Simulation summary

crystal & space group & case & method & result \\
\hline
TlAsF4 & C2 & - & WC & electron effective mass m* 1.52 m_e \\
Cu2ZnGeTe4 & I-4 & +1% biaxial strain in the (110) plane & LDA & softest optical mode frequency at q = 0 (negative if unstable) 56.79 cm⁻¹ \\
NaCaLaBr6 & P3 & -0.75% biaxial strain in the (11-20) plane & PBEsol & softest optical mode frequency at q = 0 (negative if unstable) 45.75 cm⁻¹; average high-frequency dielectric constant 4.302; orientationally averaged refractive index in the long-wavelength limit 2.074 \\
AgNa3K4O4 & I-42m & - & r2SCAN & frequency of the highest optical mode at Γ in the computed cell 344.4 cm⁻¹; mixing energy relative to KNaO and KAgO in the P4/nmm structure 0.652 meV atom⁻¹ \\